Computed values

Compound, Symmetry, Case, Method, Result
Ag3Ga(PO4)2, C2/m, conduction electrons, HSE06 + SOC, Seebeck coefficient at 900 K and a carrier concentration of 1e+18 cm⁻³ -551 μV K⁻¹; Seebeck coefficient at 900 K and a carrier concentration of 1e+19 cm⁻³ -354 μV K⁻¹; Seebeck coefficient at 900 K and a carrier concentration of 1e+20 cm⁻³ -170 μV K⁻¹
Rb3AsSe4, Pnma, -, r2SCAN+rVV10, avg. on-site spring constant k of Rb 28 N/m; avg. on-site spring constant k of As 253 N/m; avg. on-site spring constant k of Se 89 N/m